AgCuPdSn (Pm) | r2SCAN+rVV10 (remark: doubtful: it includes the strain energy of another functional's geometry) | E_form -0.17 eV atom⁻¹